At the r2SCAN+rVV10 level, AsLiO6Te (R3, #146) shows a magnetic moment per atom of 0.00 μ_B/atom.